Calculated properties

Formula, System, Theory, Remark, Result
hydroxylated m-HfO2(-111) with 2.3 terminal and 2.3 bridging OH groups per nm², "gain peak (mostly the O-H stretch of OH bonded to Hf and Mo) in the infrared difference spectrum (after less before, reacting groups only, field normal to the surface, 20 cm-1 line width) of the step O-MoF5* + H2O → O-MoF4(OH)* + HF (earlier: MoF6 binds at O-H and loses F as HF), 1.3 nm² cell", r2SCAN+rVV10, "such values missed their lab check in r2SCAN+rVV10; other bonds also changed, which the equation doesn't show; the product may have lower forms", harmonic frequency ω 3766 1/cm
(101) surface of α-cristobalite SiO2 with 4.9 Q³ silanols/nm², "band of the bend of OH bonded to Si (mixed with the Si-O stretch of OH bonded to Si; motion of the slab's own bonds; one mode per cell) at the reacting site before the step O-H* + SiH3(NiPr2) → O-SiH3* + HNiPr2, 1.6 nm² cell", PBEsol, such values missed their lab check in r2SCAN+rVV10, harmonic frequency ω 991 1/cm
"hydroxylated hexagonal La2O3(0001), with 10.0 OH per nm²", "band of the bend of OH bonded to Hf and two La (the 4th highest in wavenumber of 4 such; one mode per cell) at the reacting site after the step O-HfCl3* + H2O → O-HfCl2(OH)* + HCl (earlier: HfCl4 binds at O-H and loses Cl as HCl), 1.2 nm² cell", r2SCAN+rVV10, "such values missed their lab check in r2SCAN+rVV10; one of several forms of this termination; the product may have lower forms; less sure, as it couples to atoms that were held", harmonic frequency ω 560 1/cm; harmonic wavenumber with deuterium substituted for hydrogen 428 1/cm
zinc-blende GaSb, "defect pair of a substitutional beryllium impurity at the gallium site and a substitutional tellurium impurity at the antimony site, charge 0, C3v symmetry, local vibrational mode: the highest of 2, 2-fold degenerate", HSE06 at r2SCAN's lattice, -, "harmonic mode frequency ω (64-site supercell, Brillouin zone sampled at one point) 460 1/cm"
clean (0001) surface of ruthenium, "band of the antisymmetric deformation of CH3 bonded to two Ru (the lower in wavenumber of 2 such; one mode per cell) at the reacting site after the step AlMe3 → AlMe2* + Me*, 1.0 nm² cell", r2SCAN+rVV10, such values missed their lab check in r2SCAN+rVV10; the product may have lower forms, harmonic frequency ω 1262 1/cm; harmonic wavenumber with deuterium substituted for hydrogen 913 1/cm
fully passivated Si(100)-2×1 with one NH2 on each dimer atom along one side of the row and one H on each along the other, "band of the Si-N stretch of NH bonded to Mo and Si (mixed with the Mo-N stretch of NH bonded to Mo and Si; the higher in wavenumber of 2 such; one mode per cell) at the reacting site after the step N-H* + MoO2Cl2 → N-MoO2Cl* + HCl, 1.2 nm² cell", rev-vdW-DF2, the product may have lower forms, harmonic frequency ω 824 1/cm
"NH2/NH-terminated β-Si3N4(0001) (6.0 NH2 nm⁻², 6.0 NH nm⁻²)", "band of the rock of NH2 bonded to Si (mixed with the Si-N stretch of NH2 bonded to Si; the higher in wavenumber of 2 such; 4 modes per cell) at the reacting site after the step N-H* + MoF6 → N-MoF5* + HF, 1.5 nm² cell", PBEsol, "such values missed their lab check in r2SCAN+rVV10; other bonds also changed, which the equation doesn't show; the product may have lower forms", intensity-weighted ⟨ν̃_harm⟩ 879 1/cm